DFT results

At the rev-vdW-DF2 level, BiAsSe2Te (space group C2/m) shows a conduction-band effective mass of 0.10 m0. According to r2SCAN, a (111)-oriented slab of TiAl3 (approx. thickness 11 Å, Co instead of the outermost Al) has a N(E) within ~0.2 eV of EF of 0.737 states/eV per atom. At the N12 level, the (110) facet of RuNi3Al4 (space group P4/mmm) (film 8.3 angstroms in thickness) shows a work function of 4.58 eV. According to r2SCAN, S replacing N (site 2 of 2) in TaNbN (space group Cm) (S doping level: 11.1%) has a N(E) within ~0.4 eV of EF of 0.466 states/eV per atom. At the OFR2 level, Se replacing Te in Cd3ZnS3Te (space group R3m) (substitution level 1/4) (remark: doubtful: it includes the strain energy of another functional's geometry) shows a substitutional energy of -0.63 eV. According to rev-vdW-DF2, Se replacing S (site 3 of 8) in NbWS4 (space group R3m) (substitution level 1/24) has a N(E) within ~0.4 eV of EF of 0.366 states/eV per atom. According to HSE06, O replacing F in BaRhF6 (space group R-3m) (O doping level: 8.33%) has a M_tot per cell of 3 μB and a largest local spin magnetic moment μ_spin of 0.894 μB. At the SevenNet-0 (machine-learned potential) level, Sc2ZrCo3 (space group P4/mmm) shows an atomic volume of 15.6 Å³ per atom. At the SCAN+rVV10 level, the (100) facet of Ta2Ru5As (space group Pbam) (film 13.5 angstroms in thickness) shows a N(E) within ~0.2 eV of EF of 0.543 states/eV per atom. According to CHGNet 0.3.0 (machine-learned potential), the (111) facet of Co3Ni (space group Pm-3m) (film 6.0 angstroms in thickness) has a surface formation energy of 1.50 J/m2. According to HSE06, P replacing As in BaGe2As2 (space group P42mc) (P doping level: 6.25%) has a lattice parameter a of 7.835 Å, a unit-cell parameter c of 8.695 Å, an average of the 2 shortest interatomic distances from the doping site of 2.331 Å and an atomic volume change ΔΩ/Ω0 of -0.514 %. At the LDA level, Si replacing Zn in ilmenite-type ZnGeO3 (space group R-3) (substitution level 1/8) (remark: doubtful: it includes the strain energy of another functional's geometry) shows a substitutional energy of 2.16 eV. At the r2SCAN level, a neutral B interstitial in Zr4CuC2 (space group Cmcm) (periodic cell with 28 atoms) shows a max. displacement of host atoms of 0.411 Å. At the PBEsol level, the (110) facet of Ti2Ni2GeSi (space group Pmc21) (film 9.7 angstroms in thickness) shows a surface formation energy of 2.85 J/m2. According to HSE06, Mg2HfGa5 (space group P-1) (remark: doubtful) has a N(E) within ~0.4 eV of EF of 0.305 states/eV per atom. According to PBEsol, As replacing Se in a sheet of ZrSeTe (substitution level 1/12) (remark: doubtful: the k-points may have missed a band edge, or a crossing of bands) has a work function of 5.22 eV. At the HSE06 level, a neutral N-on-Br antisite in Li5NBr2 (space group Immm) (periodic cell with 40 atoms) (remark: doubtful) shows a calculated largest eigenvalue gap in the neighborhood of the Fermi level of 1.409 eV. At the r2SCAN level, Al7BSb8 (space group Imm2) shows a conduction-band effective mass of 0.18 m0. According to PBEsol, GeSbTe3 (space group C2/m) has a calculated energy gap of 0.00 eV. At the r2SCAN+SOC level, the (100) facet of AuAg4In (space group C2/m) (film 13.0 angstroms in thickness) shows a calculated energy gap of 0.00 eV. At the SG4 level, Nb2AsP (space group C2) shows a formation energy from the elements of -0.95 eV per atom. According to HSE06+D3(BJ), Ge2S3Se (space group Cm) has a calculated largest eigenvalue gap in the neighborhood of the Fermi level of 2.719 eV and a calculated E_gap (HOMO-LUMO) of 2.719 eV. At the r2SCAN+rVV10 level, Hg replacing Zn (site 4 of 4) in Ir3Zn7 (space group P-1) (substitution level 1/21) shows a N(E) within ~0.4 eV of EF of 0.273 states/eV per atom. According to r2SCAN, a (110) film of TiPd2Sn (about 9 Å thick) has a N(E) within ~0.2 eV of EF of 0.824 states/eV per atom. At the rVV10 level, a neutral Te vacancy (site 3 of 4) in TaWSe2Te2 (space group P3m1) (36-atom cell, from the pure elements) shows an energy of formation of 2.37 eV. At the PBEsol level, a neutral In-on-Ga antisite (site 3 of 3) in InGaAsSb (space group Pmm2) (relative to the pure elements, supercell of 24 atoms) shows an energy of formation of 0.13 eV. According to r2SCAN, AuCuSn2 (space group P-1) has a N(E) within ~0.4 eV of EF of 0.328 states/eV per atom. At the TM level, a sheet of NiPSe3 (space group R-3) (2 layers) (remark: not the ground state) shows an E_vac − E_CBM of 4.82 eV. According to r2SCAN, Pb replacing Sn in TiNbZnSn (space group Pmmm) (substitution level 1/8) has a lattice parameter a of 3.967 Å, a b-axis lattice constant of 4.067 Å, a unit-cell parameter c of 4.311 Å, an average of the 12 shortest interatomic distances from the doping site of 2.933 Å and an atomic volume change ΔΩ/Ω0 of 0.453 %. According to PBEsol, Sc3AsTe (space group P21/m) (remark: without LO-TO splitting) has a maximum zone-center phonon frequency (no LO-TO splitting) of 278 cm^-1. At the PBEsol level, the (110) facet of BaMg3 (space group Fm-3m) (film 16.5 angstroms in thickness) shows a surface formation energy of 0.58 J/m2. At the HISS level, the (100) facet of FrRb4H5 (space group Immm) (film 4.2 angstroms in thickness) shows a VBM depth below vacuum of 4.11 eV.